3C-carborundum, Mn in an interstitial position (Mn_i), q = +2, S = 5/2, without phonon–carrier scattering, n_def = 1×10²⁰ cm⁻³
functional: r2SCAN + T-matrix and Boltzmann transport
remark: this method missed its lab check on dopants that give free carriers; the defect's scattering is probably a little low; leaves out scattering by the defect's spin or reorientation; may not be converged in the phonon mesh
κ_L (300 K, massless defect, IFC perturbation only): 315 W/m·K

ZnInGaO4 (IGZO) [R3m], Sn atom occupying an In lattice site (Sn_In), ordered host, 1×10²⁰ defects per cm³ in charge state +1, excluding free-carrier scattering
functional: PBEsol (partly with r2SCAN force constants) + T-matrix and Boltzmann transport
remark: the same calculation in r2SCAN missed its lab check on dopants that give free carriers; the defect's scattering is probably a little low; the real, disordered material conducts heat much less well
κ_ph(300 K) along c: 16.4 W/m·K